crystal  case  method  remark  ΔE_rxn (separated reactants → adsorbed products, before desorption) [eV]
five-coordinate site of ScF₃(100)  ligand transfer F* + AlCl(CH3)2 → CH3* + AlFCl(CH3), which hands CH3 to a top Sc atom (originally bonded to 5 F; already with 2 CH3 in place of as many F), 1.62 nm² supercell  RPBE//r²SCAN+rVV10  not checked against measurements; other bonds change too  0.90